With PET-OMAD-S (machine-learned potential), we obtain for Ga4Al2As3P3 in P3m1 a GH of 39.35 GPa, a modulus of elasticity (Hill average) of 99.69 GPa, a stiffness matrix element C11 of 129.2 GPa, a stiffness matrix element C12 of 51.59 GPa, a stiffness matrix element C13 of 31.86 GPa and a stiffness matrix element C33 of 152.3 GPa.
Calculations on CaAl2S4 in R-3m with MACE-MPA-0+D3(BJ) (machine-learned potential) yield a GH of 19.67 GPa, a modulus of elasticity (Hill average) of 50.06 GPa, a stiffness matrix element C11 of 87.99 GPa, a stiffness matrix element C12 of 41.29 GPa, a stiffness matrix element C13 of 17.28 GPa and a stiffness matrix element C33 of 39.66 GPa.